Calculations on C substituting for Se in chalcopyrite CuGaSe2 (I-42d) (1 in 20) with DFT (r2SCAN) yield a unit cell dimension a of 5.562 Å, a c of 10.96 Å, a ⟨dNN⟩ (dopant site, 4-fold coordination) of 1.936 Å and a lattice volume change on a per-atom basis of -2.830 %.
Calculations on a neutral Al vacancy (site 5 of 6) in Ir3RhAl6 (P3m1) (30-atom cell, from the pure elements) with DFT (r2SCAN) yield a ΔEf of 3.31 eV.
Calculations on the (100) surface plane of Mn₄Co₃Ni (No. 139) (film thickness 10.0 Å) with DFT (r2SCAN) yield a nearest-neighbor distance averaged over all atoms of 2.460 Å, a film thickness (nucleus to nucleus) of 8.239 Å and a minimum interatomic distance of 2.434 Å.
Calculations on a neutral S vacancy (V(S)) (site 7 of 8) in SnNb₂MoS₈ (No. 156) (36-atom cell, μi = μi(pure element)) with PET-OMat-S (machine-learned potential) (remark: doubtful: it includes the strain energy of another functional's geometry) yield a ΔEf of 2.83 eV.
With DFT (r2SCAN), we obtain for the (112̄0) surface plane of Co₂AgAl₄ (No. 160) (film thickness 4.2 Å) a density of states within about 0.2 eV of the Fermi energy of 0.544 states/eV per atom, a spin polarization ratio near the Fermi energy of -17.42 % and a maximum local spin moment of 1.768 μ_B.
Calculations on the (100) surface plane of RaCrS₂ (No. 129) (film thickness 9.2 Å) with hybrid DFT (HSE06) yield a maximum local spin moment of 3.578 μ_B.
Calculations on Ca₂Ir₂RuAu (No. 12) with DFT (r2SCAN) yield an atomic volume of 18.4 Å³/atom.
Calculations on Te on the S site (Te(S)) (site 3 of 3) in Ba₃Ti₂S₇ (No. 139) (1 of 14 replaced) with hybrid DFT (HSE06) (remark: doubtful: the run may have ended in a false, metastable or unconverged electronic or spin state) yield a calculated energy separation between the highest filled and lowest empty states of 0.132 eV.
Calculations on the (112̄0) surface plane of LiRaFeF₆ (No. 149) (film thickness 10.6 Å) with HISS yield a calculated band gap of 6.10 eV.
With DFT-PBEsol, we obtain for the (100) surface plane of NbCoP (No. 62) (film thickness 6.1 Å) a density of states within about 0.2 eV of the Fermi energy of 1.007 states/eV per atom.
Calculations on the (010) surface plane of Y₆BiSe₅ (No. 12) (film thickness 18.4 Å) with HISS (remark: doubtful: it includes the strain energy of another functional's geometry) yield a surface energy γ of 0.88 J m⁻².
Calculations on Co₃Si₂ (No. 164) with WC yield a density of states within about 0.4 eV of the Fermi energy of 0.528 states/eV per atom.